Computed values

* InGaS3 [R3c], (11-20) surface, 9.5 Å film: HSE06@PBE ionization potential (IP) 7.1 eV
* Ta₂O₅ (010) [Cmmm], film thickness 19.5 Å: HSE06@PBE EA 4.0 eV [measured: Ta2O5 (phase not stated): electron affinity 3.3 eV]